hydrogen-terminated silicon (100)-(2×1) with one hydrogen atom at each end of every dimer, band of the bend of CH bonded to two C (the 6th highest in wavenumber of 7 such; one mode per cell) at the reacting site after the step Si-H* + CoCp2 → Si-C5H5* + CoH(C5H5), cell area 1.2 nm²; r2SCAN+rVV10 (remark: not checked against measurements; the product may have lower forms); infrared intensity (per cell, field normal to the surface): 47 km/mol
bare Rh(111), ordered monolayer of the alcohol C12H26O (R-OH → RO* + ½ H2, R = dodecyl), 4.6 molecules per nm², 2 per cell; r2SCAN+rVV10 on rev-vdW-DF2 geometries (remark: not checked against measurements); reaction energy per molecule (from the uncoated surface and the gas, negative if favourable): -1.43 eV; work function of the uncoated surface: 5.25 eV
Mo on an interfacial Si site (coincidence interface, Si-terminated CoSi2(111) / Ru(0001)), interfacial solute density of one atom per 0.86 nm², 7:13 surface cells in coincidence at 5.2°, ruthenium layer strained by 2% and 2%; r²SCAN (remark: this method missed its lab check; an idealized interface, with no sites tried inside the Ru; the conductor would break within itself first); Rice-Wang change in the work of separation per solute atom (negative if embrittling) (solute on the Ru fracture surface): 2.29 eV; change in the work of separation per area (solute on the Ru fracture surface): 0.43 J/m²
wurtzite Al0.75Y0.25N(0001) sandwiched between short-circuited Zr(0001) electrodes, 8 cation planes thick, ordered alloy with zigzag chains of the rarer cation, hcp Zr strained to fit the film, single domain, at the interface that the polarization points away from; r2SCAN+rVV10 (remark: not checked against measurements; an interface reacted); areal density of contacts from the film's N to the electrode's Zr: 48.3 per nm²; shortest length of contacts from the film's N to the electrode's Zr: 2.21 Å; mean length of contacts from the film's N to the electrode's Zr: 2.32 Å; areal density of contacts from the film's Al to the electrode's Zr: 24.2 per nm²; shortest length of contacts from the film's Al to the electrode's Zr: 2.83 Å; mean length of contacts from the film's Al to the electrode's Zr: 2.91 Å